Calculated properties

Calculations on rhombohedral Si₃C (space group R-3m) with r²SCAN yield a DOS within ~0.4 eV of EF of 0.130 states/eV per atom.

With GGA-PBEsol, we obtain for In2GaAlSbAs3 (space group Pmm2) a G_Hill of 30.03 GPa, an E_Hill of 76.86 GPa, a highest Γ-point phonon frequency of the simulation cell of 327.8 cm⁻¹, an E_mix (ref. In₂GaAlSb₄ and In₂GaAlAs₄, both Pmm2) of 7.994 meV/atom, a Poisson's ratio (Voigt–Reuss–Hill average) of 0.280 and a hardness (Vickers, empirical estimate) of 4.534 GPa.

With GGA-PBEsol, we obtain for the (11-20) rhombohedral Zn₂SSe surface (space group R3m) (3.9 Å thin film) an ionization potential of 5.93 eV.

Calculations on a neutral Bi-site vacancy in rhombohedral BiFeO₃ (cell size N_atoms = 30) with optB88-vdW yield a M_tot per cell of 1 μ_B and a highest spin magnetic moment among all atomic sites of 3.613 μ_B.